{"formula": "tantalum disilicide", "sg": "P6_222, #180", "case": "Hf diffusion via vacancies, on the Ta sublattice, in a pair with one Ta vacancy", "xc": "RPBE on r2SCAN geometries", "remark": "the same calculation in r2SCAN missed its lab check; an upper bound", "extrinsic diffusion activation energy (fixed vacancy concentration) [eV]": 5.31}
{"formula": "AlN:S (P6_3mc, N_S = 6.7×10²⁰ cm⁻³, substitutional on 1.39% of the N sublattice)", "case": "periodic array of neutral dopants, undoped r2SCAN lattice, site symmetry m, no SOC", "xc": "r²SCAN", "remark": "not checked against measurements", "energy shift of the top of the valence band on doping, with the cores of the host atoms lined up [eV]": -0.015, "fraction of spectral weight preserved at the valence band edge [%]": 98, "proportion of the VBM wavefunction residing on S [%]": 1.5, "minority-spin VBM minus majority-spin VBM [eV]": 0.008, "CBM energy of the doped crystal relative to the pristine CBM, after alignment at the host cores [eV]": 0.038, "conduction-band-edge spectral weight after doping [%]": 84}
{"formula": "amorphous 2:3:1 indium-gallium-zinc oxide", "case": "O atom (bonded to 1 In and 2 Ga; 2.57 Å from the defect) at interstitial H (charge -1; as H on metal; nearest metals In at 1.9 Å, In at 2.0 Å, Ga at 2.7 Å, In at 3.1 Å and Zn at 3.2 Å)", "xc": "HSE06 on r2SCAN geometries", "remark": "such values missed their lab check; a learned potential made the glass; usually not the lowest form at this charge; includes a lasting rearrangement of the glass", "nuclear quadrupole coupling constant C_Q of ¹⁷O [MHz]": 5.54}
{"formula": "acetic acid vapor adsorbed on unpassivated Re(0001)", "case": "adsorbed as the whole molecule, 0.95 per square nanometre", "xc": "r2SCAN+rVV10", "remark": "at best metastable, as a reacted form is lower in r2SCAN+rVV10", "shortest bond length between an O atom of the adsorbate and an Re atom of the surface [Å]": 2.19, "largest Δd(C-O) on adsorption [Å]": -0.048, "largest Δd(O-H) on adsorption [Å]": 0.043, "largest Δd(C-C) on adsorption [Å]": -0.008}
{"formula": "oxidative attack of ClO⁻ on the Ge–H bond of the germanium model cluster Ge(GeH3)3-H in water", "case": "3 extra explicit waters, c(etchant) = 1 mol/L, oxidation in one step", "xc": "LC-ωPBE-D3(BJ)/SMD//B3LYP-D4", "remark": "this method missed its lab check; B3LYP-D4 and ωB97M-V disagree, so the saddle may be misplaced; only the oxidant's O transfer was searched, and its Cl transfer may be much faster; ωB97M-V's barriers for Ge and SiGe are far above those from measured etch rates", "activation free energy at 25 °C (largest rise from the reactants or any earlier minimum) [kJ/mol]": 130.0, "log10 of the reaction rate per bond in 1/s from the Eyring equation at 25 °C with 1 M etchant": -10.0}
{"formula": "amorphous In-Ga-Zn oxide (In:Ga:Zn = 2:1:3)", "case": "O atom (bonded to 1 In, 1 Ga and 2 Zn; 3.12 Å from the defect) at interstitial H (charge +1; as a hydroxyl; nearest metals Ga at 2.2 Å, Zn at 2.4 Å, Zn at 2.6 Å, Ga at 2.9 Å and In at 2.9 Å)", "xc": "HSE06 on r2SCAN geometries", "remark": "such values missed their lab check; a learned potential made the glass; the sign means little, as η is near 1", "nuclear quadrupole coupling constant C_Q of ¹⁷O [MHz]": 1.46}
{"formula": "the reaction Rh(acac)(cod)* → Rh(acac)* + cod* on Rh(211) precovered with 11.2 B per nm²", "case": "1.78 nm² cell, acac: acetylacetonate, cod: 1,5-cyclooctadiene", "xc": "rev-vdW-DF2", "remark": "this method missed its lab check on clean surfaces' barriers; the surface itself rearranges; the barrier may be far too high, as the path may not begin at the reactant's lowest pose; DFT didn't follow the whole path", "energy barrier for the surface reaction from the adsorbed initial state [eV]": 0.68}
{"formula": "monoclinic hafnium(IV) oxide", "case": "nearest-neighbor Mg(Hf)–Zr(Hf) pair, q = 0", "xc": "r²SCAN", "average net Bader charge of 2 oxygen atoms at a distance of 3.1 Å from the defect centre [e]": -1.35, "Bader charge of one Hf atom 3.2 Å from the defect center [e]": 2.63, "Bader charge of one O atom 3.4 Å from the defect center [e]": -1.38, "Bader charge of one O atom 3.5 Å from the defect center [e]": -1.36, "Bader charge of one O atom 3.7 Å from the defect center [e]": -1.31, "average net Bader charge of 2 oxygen atoms at a distance of 3.8 Å from the defect centre [e]": -1.36}
{"formula": "CH3NH(ads) → CH2NH(ads) + H(ads) on the Pt(111) surface", "xc": "RPBE//rev-vdW-DF2", "energy barrier for the surface reaction from the adsorbed initial state [eV]": 0.62}
{"formula": "loss of one H atom from adsorbed Mo(OH)Cl4 to the surface, forming MoOCl4* and H*, on Si-terminated Mo5Si3(110)", "xc": "rev-vdW-DF2", "remark": "this method puts whole depositions too far uphill", "reaction energy for separately adsorbed reactants and products [eV]": -0.16}
{"formula": "wurtzite ZnO co-doped with Li (25% of cation sites) and Ga (25% of cation sites)", "case": "zero stress, single Zn24Li12Ga12O48 SQS, homogeneous polarization switching via the nonpolar h-BN-like phase", "xc": "HSE06 on r2SCAN+rVV10 geometries", "remark": "not checked against measurements", "switching barrier Eb [meV per formula unit]": 88.4}
{"formula": "zinc monoselenide", "case": "nearest-neighbor V(Se)–H(i) pair, charge -1, atom: Se with 4 Zn at 2.43 to 2.86 Å, 3.7 Å from the defect", "xc": "PBEsol ΔSCF on r2SCAN geometries", "remark": "such values missed their lab check, which had only other elements", "Se 3d core-level shift (CLS) referenced to the ideal bulk crystal [eV]": -0.50}
{"formula": "amorphous In-Ga oxide (In:Ga = 1:1)", "case": "O atom (bonded to 3 In and 1 Ga; to 2 In and 1 Ga without the defect; 3.66 Å from the defect) at an O vacancy holding one H (charge -1; as H on metal; the missing O was bonded to 1 In and 2 Ga; nearest metals Ga at 2.0 Å, Ga at 2.2 Å, In at 2.3 Å, In at 2.8 Å and In at 3.5 Å)", "xc": "r²SCAN", "remark": "not checked against measurements; a learned potential made the glass; metals trap two of the electrons, and in HSE06 such forms are almost never as stable as charge +1; includes a lasting rearrangement of the glass; without the cell's charged background, about 0.2 eV higher per unit of positive charge; with the core hole its sign may differ", "ΔEB(O 1s, initial state) with respect to the pristine-film O average [eV]": 0.21, "initial-state oxygen 1s core-electron binding energy minus that of the same atom without the defect [eV]": 0.34}
{"formula": "wurtzite ZnO", "sg": "P63mc", "case": "Ag on Zn's site next to Ga on Zn's site, charge +1, spin 1/2, about C1 symmetry, nucleus: O with 3 Zn at 1.94 to 1.99 Å and 1 Ag at 2.08 Å, 2.08 Å from the atom with the most spin", "xc": "r2SCAN on HSE06 geometries", "¹⁷O quadrupolar coupling constant CQ [MHz]": -1.84, "net unpaired spin inside the atomic Voronoi polyhedron [electrons]": 0.136}
{"formula": "bare tungsten (110) substrate", "case": "band of the antisymmetric deformation of CH3 bonded to C (4 modes per cell) at the reacting site after the step Ru(dmbd)(CO)3 → Ru(dmbd)(CO)2* + CO* (dmbd = 2,3-dimethylbutadiene), cell area 1.1 nm²", "xc": "GGA-PBEsol", "remark": "not checked against measurements; the product may have lower forms", "out-of-plane IR intensity per cell [km/mol]": 18}
{"formula": "CF2 adsorbed on GaN(0001), with H on three in four of the top Ga atoms", "case": "coverage 0.95 per nm², intact", "xc": "r2SCAN+rVV10", "remark": "not checked against measurements; the slab has an unscreened polarization field; at best metastable, as a reacted form is lower in r2SCAN+rVV10", "ΔE_ads (negative means binding) [eV]": -1.30}
{"formula": "wurtzite GaN co-doped with Mg (16.7% of cation sites) and Si (16.7% of cation sites)", "case": "(0001) thin film, in-plane biaxial strain +2%, one Ga32Mg8Si8N48 quasirandom supercell, homogeneous ferroelectric switching along the path through the planar h-BN-like configuration", "xc": "DFT-LDA", "remark": "the same calculation in r2SCAN+rVV10 missed its lab check; real films switch at far lower fields", "intrinsic Ec from the steepest slope of the path (forward) [MV/cm]": 34.6, "backward-switching intrinsic Ec, from the steepest gradient of the energy–polarization path [MV/cm]": 34.8}
{"formula": "a single V adatom on Pd(111)", "xc": "r2SCAN+rVV10", "remark": "this method missed its lab check on barriers; functionals disagree on its spin; the slab's magnetism may be an artefact", "Ed (hopping, easiest direction) [eV]": 0.123}
{"formula": "(001)-oriented freestanding β-Ga2O3 (C2/m) film 6 cation layers thick", "case": "p(2×1), 2 NH on O sites on each face per 37 Å² cell, hkl on a = 12.2, b = 3.0, c = 5.8 Å", "xc": "r2SCAN on r2SCAN+rVV10 geometries", "remark": "not checked against measurements", "surface energy (mean of both faces, relative to the crystal and free NH3 and H2O at 0 K) [J/m^2]": 1.7, "energy relative to the bulk β (C2/m) phase and free NH3 and H2O at 0 K [meV per cation]": 330.8, "surface functionalization energy per O replaced by NH (from the bare film, reactant NH3, byproduct H2O, negative if downhill) [eV]": 0.109}
{"formula": "gallium monoarsenide", "case": "nearest-neighbor Ga(As)–Te(As) pair, charge 0, spin 1/2, about Cs symmetry, nucleus: As with 4 Ga at 2.46 to 2.47 Å, 3.99 Å from the atom with the most spin", "xc": "HSE", "remark": "the isotropic part lacks core polarization; in a test radical the isotropic part was over 25% off the all-electron value", "⁷⁵As A-tensor principal value closest to zero [MHz]": 30.0, "⁷⁵As A-tensor principal value (second largest in magnitude) [MHz]": 33.3, "⁷⁵As hyperfine principal component Azz (largest in magnitude) [MHz]": 102}
{"formula": "amorphous 5:1:3 indium-gallium-zinc oxide", "case": "O atom (bonded to 3 In and 1 Zn; 3.86 Å from the defect) at interstitial H (charge +1; as a hydroxyl; nearest metals Zn at 2.4 Å, Zn at 2.5 Å, Zn at 2.5 Å, In at 2.6 Å and In at 2.7 Å)", "xc": "r²SCAN", "remark": "such values missed their lab check; a learned potential made the glass; the structure isn't a minimum in HSE06; includes a lasting rearrangement of the glass", "nuclear quadrupole coupling constant C_Q of ¹⁷O [MHz]": -2.76, "quadrupole asymmetry parameter η": 0.72}
{"formula": "α-cristobalite SiO2(101) slab with 4.9 single Si–OH groups per square nanometer of surface", "case": "reaction O-Sn(tBu)(NMe2)2* + NH3 → O-Sn(tBu)(NH2)(NMe2)* + HNMe2 (co-reactant's ligand exchange; following O-H* + Sn(tBu)(NMe2)3 → O-Sn(tBu)(NMe2)2* + HNMe2; the grafted Sn is bonded to one O of the surface), 1.63 nm² supercell", "xc": "transition-state theory on RPBE//r2SCAN+rVV10", "remark": "r2SCAN+rVV10 missed its lab check on barriers; a lower path may exist", "log10 k for the surface reaction of the adsorbed reactant (k in s⁻¹, 300 °C)": 2.4, "log10 k for the surface reaction of the adsorbed reactant (k in s⁻¹, 400 °C)": 3.7}
{"formula": "elementary step Al(C2H5)* → C2H5* + Al* on an Al-terminated Ni2Al3(10-11) slab", "xc": "harmonic transition-state theory on r2SCAN+rVV10//rev-vdW-DF2", "remark": "the same calculation in rev-vdW-DF2 missed its lab check on barriers; the barrier may be too low, as DFT didn't follow the whole path", "decadic logarithm of the forward rate coefficient in s⁻¹ at 200 °C": 4.5, "decadic logarithm of the forward rate coefficient in s⁻¹ at 300 °C": 6.0, "decadic logarithm of the forward rate coefficient in s⁻¹ at 400 °C": 7.0, "log10 kb (s⁻¹ per site, unit coverages) at 300 °C": 3.8}
{"formula": "gas-phase reaction Sc(Me-amd)3 → Sc(CH3NC(CH2)NCH3)(Me-amd) + HMe-amd", "case": "HMe-amd: N,N'-dimethylacetamidine, Me-amd: N,N'-dimethylacetamidinate", "xc": "transition-state theory on ωB97M-V//PBE0-D3(BJ) with Lindemann falloff", "remark": "this method missed its lab check on main-group rates; the saddle lies below the separated products", "decadic logarithm of the maximum rate coefficient in s⁻¹ at 300 °C in 100 Pa of N2": -6.6}
{"formula": "Si–O bond hydrolysis of Si(OH)3-OH in water", "case": "extra explicit H2O: 4, medium: pure water, mechanism: associative", "xc": "LC-ωPBE-D3(BJ)/SMD//B3LYP-D4", "remark": "this method missed its lab check", "activation free energy at 25 °C (largest rise from the reactants or any earlier minimum) [kJ/mol]": 86.6, "log10 of the pseudo-first-order Eyring rate constant per bond in s⁻¹ at 25 °C in pure water": -2.4}
{"formula": "pristine (0001) facet of alpha-Al2O3", "case": "band of the Al-O stretch of O bonded to two Al and Hf (mixed with the Al-O stretch of O bonded to three Al and Hf; one mode per cell) at the reacting site before the step HfCl3* → HfCl2* + Cl* (earlier: HfCl4 dissociates at its bond to Cl), cell area 1.4 nm²", "xc": "r2SCAN+rVV10", "remark": "not checked against measurements; other bonds also changed, which the equation doesn't show; less sure, as it couples to atoms that were held", "out-of-plane IR intensity per cell [km/mol]": 60}
{"formula": "dissociation of adsorbed Al(CH3)2Cl into adsorbed Al(CH3)2 and Cl on PF3-precovered Al/Rh-terminated RhAl(110) (3.0 PF3/nm²)", "case": "surface cell area 1.01 nm²", "xc": "harmonic transition-state theory on optB88-vdW//rev-vdW-DF2", "remark": "the same calculation in rev-vdW-DF2 missed its lab check on clean surfaces' barriers; the saddle has no imaginary mode on a rigid slab; may be too fast, as any rise to the separated fragments isn't counted", "decadic logarithm of the forward rate coefficient in s⁻¹ at 200 °C": 11.1, "decadic logarithm of the forward rate coefficient in s⁻¹ at 300 °C": 11.4, "decadic logarithm of the forward rate coefficient in s⁻¹ at 400 °C": 11.6, "common logarithm of the reaction probability per surface collision from the gas phase at 300 °C, layer blocking not included": 0.0}
{"formula": "ligand exchange Ir(acac)(COD) + BCl3 → Ir(COD)Cl + BCl2OC(CH3)(CHC(CH3)(O)) in the gas phase", "case": "acac: acetylacetonate, cod: 1,5-cyclooctadiene", "xc": "ωB97X-D3(BJ)", "Ir–O interatomic distance for the bond that reacts in the first reactant [Å]": 2.06, "MBO(Ir–O) for the reacting bond in the first reactant": 0.87, "Hirshfeld atomic charge on iridium in reactant 1 [e]": 0.20, "length of the reacting B–Cl bond in the second reactant [Å]": 1.74, "Mayer bond order (MBO) of the reactive B–Cl bond in the second reactant": 1.33, "boron partial charge in reactant 2 (Hirshfeld scheme) [e]": 0.16}
{"formula": "adsorbed RuH2(PF3)4 splitting into adsorbed RuH2(PF3)3 and adsorbed PF3 on the Al-terminated (100) facet of RuAl, precovered with 1.9 CH3CH(CH2)CH3 nm⁻²", "case": "surface cell area 1.61 nm²", "xc": "RPBE//rev-vdW-DF2", "remark": "the clean surface's value is doubtful; further bonds break past the saddle", "TS energy shift, covered minus clean surface, gas-referenced [eV]": 0.72}
{"formula": "CHCCHCCH(ads) → CHCCHCC(ads) + H(ads) on the Ir(100) surface", "xc": "rev-vdW-DF2", "remark": "not checked against measurements", "reaction energy for separately adsorbed reactants and products [eV]": 0.27}
{"formula": "an O vacancy near the interface of amorphous HfO2 on amorphous SiO2", "case": "1.4 Å into the amorphous SiO2 from interface 2, total charge +1, reaction: H in the O vacancy → the vacancy + H on a nearby anion", "xc": "r²SCAN", "remark": "one path at one site in one model; an end point may not be fully relaxed; may include a change elsewhere in the stack; more than one step, with one saddle converged; not checked against measurements", "reverse reaction barrier [eV]": 2.04}
{"formula": "a-In-Zn-O (cation ratio In:Zn = 5:1)", "case": "In atom (bonded to 4 O; to 5 O without the defect; 2.77 Å from the defect) at an O vacancy (charge +2; the missing O was bonded to 3 In; nearest metals In at 2.3 Å, In at 2.5 Å, In at 2.8 Å, In at 3.2 Å and In at 3.2 Å)", "xc": "HSE06 on r2SCAN geometries", "remark": "such values missed their lab check, which had only other elements; a learned potential made the glass", "¹¹⁵In nuclear quadrupole coupling constant (C_Q) [MHz]": 328}